r2SCAN, from the Fermi surface gives Cu3Au-type Mg3In a ⟨ħω_p⟩ of 7.79 eV. Boltzmann equation in r2SCAN+rVV10 predicts that Sb2TeSe2 [R3m, No. 160] has a r2SCAN+vdW average phonon linewidth-to-frequency ratio at room temperature of 8.2 %. r2SCAN+rVV10 gives Sr4CdTl3 [I4/mmm, No. 139] an atomic volume of 32.7 Å^3/atom. r2SCAN+rVV10 gives CdBeTe2 [Pna21] an atomic volume of 27.8 Å^3/atom. AMSET without the carriers' screening of phonons (r2SCAN's bands fitted to HSE06's, with spin-orbit coupling) predicts that CdBe4Te5 [I-4, No. 82] (temperature: 900, bands: hse06, carriers: electrons, doping: 19) has an AMSET-calculated electron mobility μe at 900 K of 28 cm2/V·s, an electron mobility μe at 900 K along the second-highest-mobility axis (AMSET) of 26 cm2/V·s, a Fröhlich scattering fraction for electrons in the impurity-free crystal at 900 K of 87 %, a 1/τ_POP (electrons, pure crystal, 900 K) of 105.2 per ps, an AMSET carrier mobility at an n-type doping level of 10¹⁹ cm⁻³ and T = 900 K of 22 cm2/V·s and an n-type electrical conductivity from AMSET at a carrier density of 10¹⁹ cm⁻³ and T = 900 K of 36 S/cm. r2SCAN+rVV10 gives wurtzite LiBr a modulus of elasticity in shear of 7 GPa and a Young's modulus E of 19 GPa. Experiment gives LiBr (NaCl structure, Fm-3m) a Young's modulus of 37.67 GPa (polycrystal, 298 K, Voigt-Reuss-Hill average of single-crystal constants, from single-crystal elastic constants). Experiment gives LiBr (rock salt, Fm-3m) a shear modulus of 15.06 GPa (295 K, Hill average of single-crystal elastic constants, ultrasonic pulse). r²SCAN predicts that TlCuHfS3 [Cmcm, No. 63] has a magnetization M of 0.00 μ_B/atom. r²SCAN gives Hf2C [Fd-3m, No. 227] a magnetization M of 0.00 μ_B/atom.